Calculated properties

[PET-MAD-S 1.6+D3(BJ) (machine-learned potential)] cubic strontium difluoride(111) slab (Fm3̄m), 10.0 Å film: E_surf = 0.55 J/m² [expt.: surface energy 0.43 J/m² (single crystal, (111) face, cleavage)]
[HSE06 hybrid DFT] orthorhombic VWNb₂O₈ (Cmm2), neutral vacancy on the niobium sublattice (site 2 of 2), 24-atom cell (remark: not the ground state): total spin moment ms of the cell = 3 μB, max. atomic spin moment ms = 1.328 μB
[DFT (PBE)] orthorhombic Cd₂MgSSe₂ (Imm2), under -1.2% of biaxial strain in the (001) plane (on the ordered crystal's own axes): lattice constant a = 4.209 Å, unit cell dimension b = 12.64 Å, c-axis lattice parameter = 6.128 Å
[r2SCAN meta-GGA] tetragonal AgLaSb₂ (P4/nmm): average DOS within approximately ±0.4 eV of the Fermi level = 0.251 states/eV per atom
[r²SCAN+D3(BJ)-ATM] β-PdBi₂, bismuth-site antimony, under -1.2% of biaxial strain in the (001) plane, 1 in 18: substitution energy E_sub = -0.02 eV
[DFT (PBE)] monoclinic NbTa₂Te₆(010) slab (Cm), 5.4 Å film: ⟨dNN⟩ = 2.691 Å, film thickness t from the outermost nuclear positions = 4.370 Å, minimum nearest-neighbour distance = 2.588 Å
[DFT (PBE)] WMoSSe3 (Cm), sheet, 1 layer: computed bandgap = 1.56 eV
[r2SCAN meta-GGA] tetragonal silver gallium disulfide, sulfur-site arsenic, 1 in 16: total spin moment ms of the cell = 1 μB, max. atomic spin moment ms = 0.228 μB
[DFT-LDA] VPt3Se8 (P-3m1): net magnetic moment μ = 0.13 Bohr magnetons per atom
[DFT (PBE)] orthorhombic Ni₂CoSi₆(001) slab (Immm), 11.4 Å film: ⟨dNN⟩ = 2.316 Å, film thickness t from the outermost nuclear positions = 9.589 Å, minimum nearest-neighbour distance = 2.270 Å
[DFT (PBEsol)] CuAu-ordered AlGaN₂, neutral vacancy on the nitrogen sublattice, 32-atom cell (remark: doubtful: the moment doesn't fit the electron count, so bands are partly filled on this k-mesh): total spin moment ms of the cell = 0.872 μB, max. atomic spin moment ms = 0.096 μB
[r²SCAN+D3(BJ)-ATM] orthorhombic ScLa₃(100) slab (Imm2), 5.4 Å film: computed bandgap = 0.00 eV
[HSE06 hybrid DFT] Cd4SSeTe2 (R3m), (11-20) surface, 11.0 Å film: valence band maximum below the vacuum level = 5.92 eV
[r2SCAN meta-GGA] InGaTe2 (R-3m), neutral Ga vacancy, 28-atom cell, from the pure elements (remark: doubtful: it includes the strain energy of another functional's geometry): E_f = -0.41 eV
[TPSS] ScInN2 (P3m1), (11-20) surface, 7.1 Å film: computed minimum direct energy gap = 1.570 eV
[DFT-LDA] tungsten(IV) selenide (WSe₂), tungsten-site niobium in a sheet, 6.25% Nb: computed maximum gap around the Fermi energy = 1.639 eV, computed HOMO-LUMO gap = 0.000 eV
[DFT (PBE)] D022 vanadium trialuminide: V/N = 14.8 Å3/atom
[EAM (force field)] orthorhombic W₂TaTi(010) slab (Cmm2), 4.6 Å film: E_surf = 2.07 J/m²
[DFT (PBE)] cubic InAl₃ (Pm3̄m): V/N = 19.3 Å3/atom
[r²SCAN+rVV10] In2TeSe (Cm), sheet, 1 layer: harmonic mean of the directional hole effective masses = 3.518 m₀
[DFT-LDA] hexagonal NbSiC₂(101̄0) slab (P6₃mc), 13.7 Å film: ⟨dNN⟩ = 1.911 Å, film thickness t from the outermost nuclear positions = 13.29 Å, minimum nearest-neighbour distance = 1.797 Å
[PW91] FeNi, slab model of the (110) surface, about 9 Å thick ({100} on the underlying cubic axes), with Mn for the outermost Fe: net magnetic moment μ = 1.88 Bohr magnetons per atom
[DFT (PBE)] tetragonal AgLiCs₂Cl₄ (P4mm): effective mass of electrons = 0.41 m₀
[RPBE] HfMoC (P3m1), Zr substituting for Hf, 1 in 9: average DOS within approximately ±0.4 eV of the Fermi level = 0.617 states/eV per atom
[DFT (PBEsol)] orthorhombic MgLi₂(100) slab (Cmcm), 7.3 Å film: work function φ = 3.35 eV
[PBE+D3(BJ)] NbWMoS6 (Cm): V/N = 17.5 Å3/atom
[DFT-LDA] trigonal NbTiBa₂S₆(101̄0) slab (P3̄m1), 17.3 Å film: E_surf = 0.38 J/m²
[DFT (PBE)] GaBSb2 (R3m), neutral Sb vacancy (next to 1 B and 3 Ga), 28-atom cell, from the pure elements (remark: doubtful: it includes the strain energy of another functional's geometry): E_f = 0.09 eV
[DFT (PBEsol)] InGaN2 (Pmn21), (100) surface, 5.1 Å film: valence band maximum below the vacuum level = 5.36 eV
[DFT (PBEsol)] monoclinic TiHfN₂ (P2/m): formation energy = -1.95 eV/atom
[DFT (PBEsol)] dibismuth tritelluride (Bi₂Te₃), 2D sheet: E_vac − E_CBM = 4.44 eV
[HSE06 hybrid DFT] Ga₄TeSeS₂, neutral vacancy on the sulfur sublattice (site 1 of 2) in a sheet, 32-atom cell (remark: doubtful): valence band maximum below the vacuum level = 5.89 eV